First-principles data

With r²SCAN, we obtain for cubic AgS8V4 (F-43m) a states at the Fermi level of 0.74 per eV per atom.
With r²SCAN, we obtain for Y3AgIn3 (C2/m) a states at the Fermi level of 0.59 per eV per atom.